Q: What does r2SCAN give for Se on the O site (SeO) in α-quartz SiO2 (charge 0, atom: O with 2 Si at 1.61 to 1.63 Å, 3.3 Å from the defect)?
A: The net Bader charge on O in the ground state is -1.61 e and the Δq_Bader(O) relative to the pristine bulk is 0.01 e.

Task: estimate the r2SCAN on r2SCAN+rVV10 geometries result for a surface O atom (bonded to Hf, and to Zr of the adsorbate; accepting an H bond from O; level with the adsorbate-free surface's top heavy atom) beside the adsorbed product of the step O-H* + Zr(NMe2)4 → O-Zr(NMe2)3* + HNMe2 on OH-terminated m-HfO2(-111) (terminal OH: 2.3 nm⁻², bridging OH: 2.3 nm⁻²) (coverage 0.76 per nm²) (remark: the product may have lower forms).
Answer: O Bader charge (ground state) -1.25 e and Bader charge on O in the core-hole state, including the charge of the hole -0.77 e